First-principles data

| compound | space group | measured | functional | remark | result |
|---|---|---|---|---|---|
| Li2Ba2SbBi | P-6m2 | - | r²SCAN | - | m_h* (harmonic average over directions) 0.254 m_e |
| ScInSnF6 | P3 | - | rVV10 | - | m_h* (harmonic average over directions) 3.716 m_e; Hill-averaged shear modulus G_H 10.67 GPa; Young's modulus (Voigt–Reuss–Hill average) 27.25 GPa; elastic tensor component C11 53.14 GPa; elastic tensor component C12 33.40 GPa |
| CdZn4S4Te | C2 | - | PBEsol | - | m_h* (harmonic average over directions) 0.460 m_e |
| Sr5TaSb3O15 | P3m1 | - | r²SCAN | - | m_h* (harmonic average over directions) 1.604 m_e |
| monocalcium silicate | Cmcm | CaSiO3 (wollastonite, P-1): longitudinal speed of sound 7.48 km/s, transverse speed of sound 4.26 km/s | HSE06 | - | m_h* (harmonic average over directions) 1.058 m_e; Hill-averaged shear modulus G_H 149.8 GPa; Young's modulus (Voigt–Reuss–Hill average) 363.2 GPa; Poisson's ratio ν_H in the Hill approximation 0.212; longitudinal acoustic velocity (polycrystalline average) 9.955 km/s; v_t (polycrystal) 6.016 km/s |
| RbLiRhF6 | P312 | - | r²SCAN+rVV10 | doubtful | m_h* (harmonic average over directions) 7.101 m_e |
| CdBe2Se3 | Cc | - | PBEsol | - | m_h* (harmonic average over directions) 0.403 m_e |
| Sr2SbAsO6 | C2/m | - | mTASK | doubtful | m_h* (harmonic average over directions) 0.675 m_e |
| Na7Ag5Sb4O16 | P2 | - | r²SCAN | - | m_h* (harmonic average over directions) 1.870 m_e |
| Cs4SrCaMg2Bi4 | I-42m | - | PBEsol | - | m_h* (harmonic average over directions) 0.740 m_e; enthalpy of mixing ΔH_mix from the P-4m2 end members Cs2SrMgBi2 and Cs2CaMgBi2 0.594 meV/atom |
| CaSnN2 | R-3m | - | r²SCAN | doubtful | m_h* (harmonic average over directions) 0.551 m_e |
| SnSeCNF | Pnma | - | optPBE-vdW | doubtful | m_h* (harmonic average over directions) 1.362 m_e |
| SnPtS3Se | Cm | - | LDA | - | m_h* (harmonic average over directions) 0.688 m_e |
| ordered Sn0.75Si0.25O2 | P3m1 | - | PBEsol | - | m_h* (harmonic average over directions) 2.976 m_e |
| cesium dibromoiodate(I) | R-3m | - | PBEsol | doubtful | m_h* (harmonic average over directions) 1.265 m_e |
| Be2SnGeP4 | I-4 | - | LDA | - | m_h* (harmonic average over directions) 0.240 m_e |